Computed values

Crystal & Symmetry & Case & Theory & Remark & Work function [eV] \\
\hline
Co4Ni5 & I4/mmm & (100) surface, 3.7 Å film & DFT (r2SCAN) & - & 4.27 \\
Hf$_3$Ti$_3$Ge$_2$Si & P-62m, #189 & (10-10) face, 18.1 Å thick film & hybrid DFT (HSE06) & - & 3.71 \\
La4AgAl & P4/mmm & (110) surface, 10.9 Å film & r2SCAN+SOC & - & 3.06 \\
ScZr$_2$Au$_6$ & C2/m, #12 & (010) face, 23.0 Å thick film & hybrid DFT (HSE06) & - & 4.50 \\
CoPtCu$_2$ & I4/mmm, #139 & (100) face, 5.5 Å thick film & DFT (r2SCAN) & - & 4.70 \\
ScHfSn & P4/nmm, #129 & (100) face, 12.5 Å thick film & rev-vdW-DF2 & - & 3.93 \\
HfMoN$_2$ & Pnma, #62 & (010) face, 7.5 Å thick film & DFT (r2SCAN) & - & 3.96 \\
MgLaPd$_2$Ge$_2$ & - & (10-10) surface slab, film thickness ~8 Å, plane indexed on the ordered lattice, Ni replacing the outermost Pd atoms & HISS+SOC & - & 3.81 \\
MgLa$_2$Co$_2$ & Immm, #71 & (010) face, 11.4 Å thick film & DFT-PBEsol & - & 3.45 \\
Mo$_5$Ir$_4$Ni & P4/mmm, #123 & (101) face, 10.8 Å thick film & DFT-PBEsol & - & 4.50 \\
Ba$_6$Sr$_8$Ni & R-3, #148 & (0001) face, 13.9 Å thick film & hybrid DFT (HSE06) & - & 2.44 \\
TaMoS$_2$Te$_2$ & Pm, #6 & 2D slab, 1 layer thick & hybrid DFT (HSE06) & doubtful & 4.98 \\
Sc$_3$HfSn$_2$C$_2$ & P3m1, #156 & (11-20) face, 5.0 Å thick film & hybrid DFT (HSE06) & - & 3.20 \\
Mg$_5$Rh$_6$Sn & Cmmm, #65 & (010) face, 13.1 Å thick film & hybrid DFT (HSE06) & - & 4.28 \\
Ni$_3$Si$_4$ & R-3m, #166 & (11-20) face, 7.2 Å thick film & DFT-PBEsol & - & 5.03 \\
BaLa$_2$Zn$_3$ & P4/mmm, #123 & (110) face, 10.7 Å thick film & hybrid DFT (HSE06) & - & 2.78 \\